Simulation summary

Within r2SCAN meta-GGA, a neutral H interstitial in InAl2Sb3 (space group I-4m2) (30-atom cell, from the pure elements) is found to have a defect formation energy of 1.55 eV.
The (010) surface plane of Au2O3 (gold(III) oxide) (space group Fdd2) (d_slab = 12.8 Å) was studied in DFT (PBEsol), where its electron affinity equals 6.32 eV.